Simulation summary

Q: What does PBEsol ΔSCF on r2SCAN+rVV10 geometries give for a Si atom (in ClSi; bonded to Cl, and to 3 Pd of the surface) of reacted Si2Cl6 (split into Cl3Si (on Pd), 2 × Cl (on Pd) and ClSi (on Pd)) on bare Pd(111) (coverage 0.95 per nm²) (remark: not checked against measurements; other products may be lower)?
A: The work-function-corrected Si 2p3/2 BE shift (adsorbate-free surface Φ added) relative to Si bonded to 3 Cl and Si in gas-phase Si₂Cl₆ is -3.54 eV.

Task: estimate the HSE06 on r2SCAN+rVV10 geometries result for antipolar orthorhombic (Pbca) Hf0.5Zr0.5O2 (clamped to the polar phase's (101) plane at +2% biaxial strain, in its own lowest orientation, one quasi-random Hf16Zr16O64 cell) (remark: not checked against measurements).
Answer: computed E_g 5.50 eV

Q: What does ωB97M-V/SMD//B3LYP-D4 give for the aqueous Ga(OH)₂(H₂O)-NHGa(OH)₂(H₂O) + HF reaction (Ga–N cleavage, GaN cluster model) (3 additional explicit water molecules, 1 M etchant, pathway in which the metal first binds the incoming group) (remark: this method missed its lab check; includes the metal's uptake of water; the metal may hold too few waters; forms with a further bridge, which can be much lower, were left out)?
A: The ΔG of TS1 for Ga-F bond formation at 25 °C with respect to the separate reactants is -2.2 kJ mol⁻¹.

Task: estimate the LAK on r2SCAN geometries result for a Ga atom (bonded to 4 O at 1.82 to 1.91 Å) in amorphous oxide with a metal composition of In:Ga:Zn = 2:3:1 (quenched sample no. 5, free of defects) (remark: such values missed their lab check; a learned potential made the glass; the sign means little, as η is near 1).
Answer: ⁷¹Ga C_Q -21.1 MHz

Q: What does rev-vdW-DF2 give for the reaction CHCHCCH(O)CH2CHCC* → CHCHCCHO* + CH2CHCC* on Rh(100) (remark: this method missed its lab check)?
A: The activation barrier relative to the adsorbed reactant is 0.64 eV.

Q: What does HSE give for a substitutional Mn impurity at the Ga site complexed with a substitutional As impurity at the N site in α-GaN (charge +2, spin 1, about C3v symmetry, nucleus: Ga with 4 N at 1.94 to 1.98 Å, 4.75 Å from the atom with the most spin)?
A: The ⁶⁹Ga quadrupole coupling constant is 13.6 MHz, the asymmetry parameter of the electric-field-gradient (EFG) tensor is 0.00, the net spin within the atom's Voronoi cell is 0.001 electrons and the PAW-sphere p spin population of the atom is 0.001 electrons.

Task: estimate the CCSD(T)//ωB97X-D3(BJ) result for the gas-phase protolysis SiCl(CH3)3 + CH3C(O)OH → SiCl(CH3)2(OC(CH3)(O)) + CH4.
Answer: 298 K reaction enthalpy -101.3 kJ mol⁻¹

Task: estimate the PBEsol on HSE06 geometries result for a substitutional Mg impurity at the Zr site complexed with a substitutional C impurity at the O site in monoclinic ZrO₂ (charge -1, spin 1/2, on the O site with 3 Zr at a mean 2.09 Å, about C1 symmetry, nucleus: Zr with 6 O at 2.05 to 2.29 Å and 1 C at 2.61 Å, 2.61 Å from the atom with the most spin) (remark: this charge is never the stable one; the isotropic part is numerically unsure by about 3 MHz; the isotropic part lacks core polarization).
Answer: ⁹¹Zr isotropic hyperfine coupling constant -58.5 MHz